First-principles data

substitutional W on an Ga site near the amorphous Al2O3/amorphous InGaZnO4 interface, 0.6 Å into the amorphous InGaZnO4 from interface 2, at a site bonded to 5 O by TASK (remark: one site in one model; one charge is only metastable; the glass itself may hold the carrier; not converged with the cell's size) => ε(+1/0) − E_VBM, a-InGaZnO4 2.61 eV
carbon substituting for oxygen together with added hydrogen near the amorphous SiO2/amorphous InGaZnO4 interface, 1.2 Å into the amorphous SiO2 from interface 1 by TASK (remark: one site in one model; a metastable level in HSE06; the passivant doesn't stay bonded at the defect; the defect moves or rebonds away from this site; includes a wider rearrangement of the stack; an unsure charge correction; the same calculation in HSE06 missed its lab check) => ε(+5/+4) − E_VBM, a-InGaZnO4 1.98 eV